Calculated properties

We ran r²SCAN+rVV10 on SiHCl3 adsorbed on Ge(100)-(2×1), with one OH and one H on each dimer, and every OH on the same side of the row (coverage 0.78 per nm², reacted: split into SiOHCl3 (with OH from the surface, unbound) and H (on Ge), 1 Si-H bond opened) (remark: not checked against measurements; other products may be lower) and found that its reactive adsorption energy from the gas (negative if exothermic) is -1.62 eV.
When O₃ on NH₂-functionalized α-cristobalite SiO₂(101) (4.9 NH₂ per nm²) (coverage 0.61 per nm², reacted: split into NOH2 (with NH2 from the surface, unbound) and O2 (on Si), 1 O-O bond opened) is calculated with RPBE-D3//r²SCAN+rVV10 (remark: not checked against measurements; the surface is metastable, as it has a lower form; other products may be lower), the reactive adsorption energy from the gas (negative if exothermic) is -0.98 eV.
When hydroxylated wurtzite ZnO(0001) (5.6 bridging OH per nm²) with adsorbed TaCl₅ (coverage 0.92 per nm², reacted: split into TaCl4 (on O and Zn) and Cl (on Zn), 1 Ta-Cl bond opened) is calculated with RPBE-D3//r²SCAN+rVV10 (remark: not checked against measurements; the slab has an unscreened polarization field; other products may be lower), the reactive adsorption energy from the gas (negative if exothermic) is -4.59 eV.
We ran r²SCAN+rVV10 on MoF₆ on the bare (0001) facet of hexagonal La₂O₃ (coverage 0.83 per nm², reacted: split into MoOF5 (with O from the surface, on La) and F (on La), 1 Mo-F bond opened) (remark: not checked against measurements; other products may be lower) and found that its reactive adsorption energy from the gas (negative if exothermic) is -4.04 eV.
When GaMe3 adsorbed on GaN(10-10), with one F on each top Ga and one H on each top N (coverage 1.01 per nm², reacted: split into GaC2H6F (with F from the surface, on F) and CH3 (on Ga), 1 Ga-C bond opened) is calculated with r²SCAN+rVV10 (remark: not checked against measurements; other products may be lower), the reactive adsorption energy from the gas (negative if exothermic) is -1.78 eV.
When the SiH₂I₂ + clean bixbyite In₂O₃(111) system (coverage 0.56 per nm², reacted: split into SiH2I (on O) and I (on In), 1 I-Si bond opened) is calculated with r²SCAN+rVV10 (remark: not checked against measurements; other products may be lower), the reactive adsorption energy from the gas (negative if exothermic) is -3.82 eV.
When SiMe3Cl adsorbed on bare tetragonal SrTiO3(001), TiO2-ended (coverage 0.83 per nm², reacted: split into SiC3H9 (on O and Ti) and Cl (on Ti), 1 Si-Cl bond opened) is calculated with HSE06-D3//r²SCAN+rVV10 (remark: not checked against measurements; the real surface's reconstruction is left out; other products may be lower), the reactive adsorption energy from the gas (negative if exothermic) is -2.39 eV.
We ran rev-vdW-DF2//r²SCAN+rVV10 on SiHCl₃ adsorption on fluorinated rutile-phase TiO₂(110) (5.2 F_t and 5.2 F_br per nm²) (coverage 0.87 per nm², reacted: split into SiCl3 (on O) and H (on O), 1 Si-H bond opened) (remark: not checked against measurements; electrons probably enter the slab's conduction band, so it's sensitive to the cell and method; depends on the slab's thickness; the surface is metastable, as it has a lower form; other products may be lower) and found that its reactive adsorption energy from the gas (negative if exothermic) is -1.69 eV.
When BCl₃ adsorbate on Si(111) with a complete Si–F termination layer (coverage 0.87 per nm², reacted: split into BFCl2 (with F from the surface, unbound) and Cl (on Si), 1 B-Cl bond opened) is calculated with ωB97M-V//r²SCAN+rVV10 (remark: not checked against measurements; an idealized termination; other products may be lower), the reactive adsorption energy from the gas (negative if exothermic) is -0.75 eV.
When ClF3 adsorbed on amorphous HfO2 with 6.7 F per nm² (coverage 0.84 per nm², reacted: split into F2Cl (on Hf) and F (on Hf), 1 Cl-F bond opened) is calculated with RPBE-D3//r²SCAN+rVV10 (remark: not checked against measurements; one small patch, and a learned potential made the glass; the surface is metastable, as it has a lower form; other products may be lower), the reactive adsorption energy from the gas (negative if exothermic) is -1.79 eV.
We ran rev-vdW-DF2 on ZnEt2 adsorbed on bare Re(0001) (coverage 0.95 per nm², reacted: split into ZnC2H5 (on Re) and C2H5 (on Re), 1 Zn-C bond opened) (remark: the same calculation in r2SCAN+rVV10 missed its lab check) and found that its reactive adsorption energy from the gas (negative if exothermic) is -2.48 eV.
We ran RPBE-D3//r²SCAN+rVV10 on SF6 adsorbed on Si0.5Ge0.5(100), with OH on each dimer's Si and H on its Ge, on alternate sides of the row (coverage 0.82 per nm², reacted: split into SF4 (unbound) and 2 × F (on Si), 2 S-F bonds opened) (remark: not checked against measurements; one random arrangement of the alloy; other products may be lower) and found that its reactive adsorption energy from the gas (negative if exothermic) is -3.46 eV.